PBEsol gives Ca2V2N3 (C2/m) a formation energy of -1.18 eV/atom.

r²SCAN gives Nb3IrPdIn3 (P-6) a formation energy of -0.25 eV/atom.

r²SCAN predicts that Al4NP2As (Pmm2) has a formation energy of -0.71 eV/atom.

r²SCAN+rVV10 predicts that Mo4Rh8Co3Ni (Cm) (remark: doubtful: it includes the strain energy of another functional's geometry) has a formation energy of -0.15 eV/atom.

PBEsol predicts that ordered BiSbSe1.5Te1.5 (R3m) (remark: doubtful: it includes the strain energy of another functional's geometry) has a formation energy of -0.25 eV/atom.

HSE06 gives ordered In0.5Ga0.5F3 (R-3) a formation energy of -2.73 eV/atom.

PET-MAD-S 1.6 (machine-learned potential) gives ordered LiCNSe0.5S0.5 (Pm) a formation energy of -0.41 eV/atom.

r²SCAN+D3(BJ) predicts that ordered In0.6Al0.4As0.2Sb0.8 (Imm2) has a formation energy of -0.24 eV/atom.

r²SCAN predicts that BeZnGe2As4 (I-42m) has a formation energy of -0.23 eV/atom.

r²SCAN+D3(BJ) predicts that ordered In0.875Al0.125Sb (Amm2) has a formation energy of -0.21 eV/atom.

SevenNet-0 (machine-learned potential) gives Y4CGa2 (I4/mmm) (remark: doubtful: it relaxed to a cell whose proportions differ from the given one's by over 8%) a formation energy of -0.48 eV/atom.

mBEEF predicts that Ni2GaSnAl (P2/m) (remark: doubtful: it includes the strain energy of another functional's geometry) has a formation energy of -0.46 eV/atom.